Calculated properties

| formula | case | functional | remark | result |
|---|---|---|---|---|
| gaseous SbBr3 | name: antimony tribromide | ωB97X-D3(BJ) | - | Hirshfeld charge on Sb 0.42 e; per-atom Br Hirshfeld charge -0.14 e |
| gaseous SbCl2(NHMe) | name: dichloro(methylamido)antimony | ωB97X-D3(BJ) | - | Hirshfeld charge on Sb 0.49 e; Hirshfeld q_min(Cl) -0.20 e; Hirshfeld charge of the most positive chlorine atom -0.18 e; Hirshfeld charge on the methylamido ligand -0.11 e |
| gaseous Sb(SiH3) | name: (silyl)antimony | ωB97X-D3(BJ) | - | Hirshfeld charge on Sb 0.04 e; net charge on the silyl ligand from Hirshfeld analysis -0.04 e; Hirshfeld spin population ρ_spin(Sb) 1.83; net spin on the silyl (SiH₃) ligand in the Hirshfeld scheme 0.17 |
| gaseous SbCl2(OEt) | name: dichloro(ethoxo)antimony | ωB97X-D3(BJ) | - | Hirshfeld charge on Sb 0.55 e; per-atom Cl Hirshfeld charge -0.18 e; Hirshfeld charge on the ethoxy ligand -0.19 e |
| gaseous SbO | name: antimony monoxide | ωB97X-D3(BJ) | - | Hirshfeld charge on Sb 0.40 e; Hirshfeld charge on O -0.40 e; Hirshfeld spin population ρ_spin(Sb) 0.78; Hirshfeld spin population ρ_spin(O) 0.22 |
| gaseous Sb(NMe2) | name: (dimethylamido)antimony | ωB97X-D3(BJ) | a ground state's spin is unsure | Hirshfeld charge on Sb 0.12 e; Hirshfeld charge on the NMe2 ligand -0.12 e; Hirshfeld spin population ρ_spin(Sb) 1.72; Hirshfeld spin population on the dimethylamido ligand 0.29 |
| gaseous SbHMe⁺ | singlet, cation of: hydrido(methyl)antimony | ωB97X-D3(BJ) | - | Hirshfeld charge on Sb 0.88 e; Hirshfeld net atomic charge of the lone H substituent at the central Sb 0.01 e; Hirshfeld charge of the methyl ligand 0.11 e |
| gaseous SbHMe | name: hydrido(methyl)antimony | ωB97X-D3(BJ) | - | Hirshfeld charge on Sb 0.16 e; Hirshfeld net atomic charge of the lone H substituent at the central Sb -0.07 e; Hirshfeld charge of the methyl ligand -0.09 e; Hirshfeld spin population ρ_spin(Sb) 0.92; spin population (Hirshfeld) of the terminal hydrogen attached to the central antimony 0.02; Hirshfeld spin population of the methyl group 0.06 |
| gaseous SbO2F⁻ | doublet, anion of: fluorodioxoantimony | ωB97X-D3(BJ) | - | Hirshfeld charge on Sb 0.40 e; per-atom O Hirshfeld charge -0.53 e; Hirshfeld charge on F -0.34 e; Hirshfeld spin population ρ_spin(Sb) 0.33; integrated spin density on each O atom (Hirshfeld partitioning) 0.32; Hirshfeld spin population ρ_spin(F) 0.04 |
| gaseous Sb(CF3)Cl2⁻ | doublet, anion of: dichloro(trifluoromethyl)antimony | ωB97X-D3(BJ) | - | Hirshfeld charge on Sb 0.15 e; Hirshfeld charge on the CF₃ group -0.29 e; per-atom Cl Hirshfeld charge -0.43 e; Hirshfeld spin population ρ_spin(Sb) 0.81; net spin population on the trifluoromethyl moiety from Hirshfeld partitioning 0.04; integrated spin density on each Cl atom (Hirshfeld partitioning) 0.07 |
| gaseous SbO(OH)2 | name: dihydroxooxoantimony | ωB97X-D3(BJ) | - | Hirshfeld charge on Sb 0.62 e; Hirshfeld net atomic charge of the lone O substituent at the central Sb -0.25 e; minimum Hirshfeld charge of any OH ligand -0.19 e; highest Hirshfeld charge on an OH ligand -0.18 e; Hirshfeld spin population ρ_spin(Sb) 0.06; spin population (Hirshfeld) of the terminal oxygen attached to the central antimony 0.90 |
| gaseous SbH2(vinyl)⁻ | doublet, anion of: dihydrido(vinyl)antimony | ωB97X-D3(BJ) | the ion is at best metastable | Hirshfeld charge on Sb -0.28 e; minimum q_Hirshfeld among terminal H ligands of the central Sb atom -0.18 e; highest Hirshfeld atomic charge of a terminal hydrogen bound to the central antimony -0.16 e; Hirshfeld charge on the vinyl group -0.39 e; Hirshfeld spin population ρ_spin(Sb) 0.58; lowest spin population from Hirshfeld analysis for a terminal hydrogen attached to the antimony centre 0.14 |